- GaP, germanium-for-phosphorus substitution, charge 0, spin 1/2, about C1 symmetry, nucleus: P with 4 Ga at 2.35 to 2.37 Å, 3.91 Å from the atom with the most spin: PBEsol on HSE06 geometries (remark: sensitive to the k-mesh; the isotropic part lacks core polarization; in a test radical the isotropic part was over 25% off the all-electron value) ³¹P Fermi contact hyperfine constant 17.3 MHz, axial hyperfine parameter b of phosphorus-31 (with A∥ = a + 2b) 16.4 MHz